First-principles data

We ran HSEsol on ScNi4As2 (space group P42/mnm) and found that its D(E) averaged from about 0.4 eV below to about 0.4 eV above EF is 0.484 states/eV per atom. We ran r²SCAN-L on NiCu₂Al₂ (space group R3m) and found that its D(E) averaged from about 0.4 eV below to about 0.4 eV above EF is 0.494 states/eV per atom. We ran DFT (PBEsol) on Sc₂Ru₃Co (space group R3̄m) and found that its D(E) averaged from about 0.4 eV below to about 0.4 eV above EF is 1.053 states/eV per atom, its electron spin polarization in an energy window around EF is -14.29 % and its largest local magnetic moment (spin contribution) is 0.574 μ_B. When a neutral Pd vacancy in Sr₂Pd₃Ge (space group R3̄m) (24-atom cell) is calculated with DFT-LDA, the D(E) averaged from about 0.4 eV below to about 0.4 eV above EF is 0.437 states/eV per atom. We ran DFT (PBEsol) on a Mn-for-Al substitution in Pt₃Al (space group I4/mcm) (1 in 8) (remark: doubtful: the cell's symmetry or starting geometry may have kept it from a lower structure) and found that its D(E) averaged from about 0.4 eV below to about 0.4 eV above EF is 0.622 states/eV per atom and its electron spin polarization in an energy window around EF is 9.64 %. When a B-for-C substitution in Mg₂Sc₆C (space group Fm3̄m) (1 in 4) is calculated with DFT (PBEsol), the D(E) averaged from about 0.4 eV below to about 0.4 eV above EF is 1.194 states/eV per atom. We ran mBEEF on a Si-for-Sb substitution in MgAgAs-type ErNiSb (1 in 8) and found that its D(E) averaged from about 0.4 eV below to about 0.4 eV above EF is 1.053 states/eV per atom, its electron spin polarization in an energy window around EF is -74.84 %, its total magnetic moment per cell is 24.02 μ_B and its largest local magnetic moment (spin contribution) is 2.655 μ_B. We ran HSE06 hybrid DFT on a neutral Rh vacancy (11-fold site) in HfRh6SiP3 (space group P-6) (33-atom cell) and found that its D(E) averaged from about 0.4 eV below to about 0.4 eV above EF is 0.333 states/eV per atom. When a neutral Al-on-Co antisite defect in Sc₂CoAl₃ (space group P6₃/mmc) (36-atom cell) is calculated with r²SCAN+rVV10, the D(E) averaged from about 0.4 eV below to about 0.4 eV above EF is 0.643 states/eV per atom. We ran DFT (PBEsol) on BaMg₂Ga₆ (space group Immm) and found that its D(E) averaged from about 0.4 eV below to about 0.4 eV above EF is 0.334 states/eV per atom. We ran HSE06 hybrid DFT on a neutral Pt vacancy (next to 5 Mg and 3 Zr) in Mg₂ZrPt₃ (space group P3̄m1) (36-atom cell) and found that its D(E) averaged from about 0.4 eV below to about 0.4 eV above EF is 0.389 states/eV per atom. When a Sb-for-P substitution in U₂PN₂ (space group P3̄m1) (1 in 6) is calculated with DFT (PBEsol), the D(E) averaged from about 0.4 eV below to about 0.4 eV above EF is 1.731 states/eV per atom, the electron spin polarization in an energy window around EF is 36.98 % and the largest local magnetic moment (spin contribution) is 0.710 μ_B. When Y substituting for La in CaLa2Pd3 (space group P4/mmm) (1 in 8) is calculated with DFT (PBEsol), the D(E) averaged from about 0.4 eV below to about 0.4 eV above EF is 0.629 states/eV per atom. When an O-for-N substitution (next to 6 Zr) in ordered Hf₀.₂₅Zr₀.₇₅N (space group P4/mmm) (1 in 16) is calculated with HISS, the D(E) averaged from about 0.4 eV below to about 0.4 eV above EF is 0.284 states/eV per atom. When Y₂FeC₂ (space group C2/m) is calculated with HSE12, the D(E) averaged from about 0.4 eV below to about 0.4 eV above EF is 0.248 states/eV per atom, the electron spin polarization in an energy window around EF is -30.20 % and the largest local magnetic moment (spin contribution) is 2.470 μ_B. When a Ge-for-Al substitution in CaCu₂Al₂ (space group I4/mmm) (1 in 10) is calculated with r²SCAN+D3(BJ), the D(E) averaged from about 0.4 eV below to about 0.4 eV above EF is 0.433 states/eV per atom. We ran HSE06 hybrid DFT on Ca₂PtPd₃Si₄ (space group C222) and found that its D(E) averaged from about 0.4 eV below to about 0.4 eV above EF is 0.339 states/eV per atom. We ran r2SCAN meta-GGA on a Fe-for-Ni substitution (site 3 of 4) in Ti₂MoNi₉ (space group P4/mmm) (1 in 36) and found that its D(E) averaged from about 0.4 eV below to about 0.4 eV above EF is 0.932 states/eV per atom. We ran WC on a Cu-for-Co substitution (site 1 of 3) in IrCo₅Al₆ (space group C2/m) (1 in 15) and found that its D(E) averaged from about 0.4 eV below to about 0.4 eV above EF is 0.480 states/eV per atom. When a Pb-for-Sb substitution in Pt₄Pd₃Sb (space group C2/m) (1 in 4) is calculated with HSEsol (remark: doubtful: the k-mesh, or the interpolation on it, may be too coarse), the D(E) averaged from about 0.4 eV below to about 0.4 eV above EF is 0.677 states/eV per atom. When a neutral Ru vacancy (site 2 of 2) in Ru₄Pt₃ (space group I4/mmm) (35-atom cell) is calculated with HSE06 hybrid DFT, the D(E) averaged from about 0.4 eV below to about 0.4 eV above EF is 0.727 states/eV per atom. When a Pd-for-Ru substitution in RuIrCo (space group I4mm) (1 in 9) is calculated with r2SCAN meta-GGA, the D(E) averaged from about 0.4 eV below to about 0.4 eV above EF is 1.114 states/eV per atom, the electron spin polarization in an energy window around EF is -12.29 %, the total magnetic moment per cell is 18.75 μ_B and the largest local magnetic moment (spin contribution) is 1.911 μ_B. We ran HSE06 hybrid DFT on a Br-for-B substitution in AlB2-type magnesium diboride (space group P6/mmm) (1 in 48) and found that its D(E) averaged from about 0.4 eV below to about 0.4 eV above EF is 0.146 states/eV per atom. We ran HSE06+D3(BJ) on a neutral P vacancy (site 3 of 3) in AsP₃ (space group R3m) (64-atom cell) and found that its D(E) averaged from about 0.4 eV below to about 0.4 eV above EF is 0.112 states/eV per atom.